| Formula | Space group | Theory | Volume [Å³ per atom] |
|---|---|---|---|
| AlVO4 | R32 | r2SCAN+rVV10 | 19.0 |
| BaLaCuO4 | I4mm | r²SCAN | 14.0 |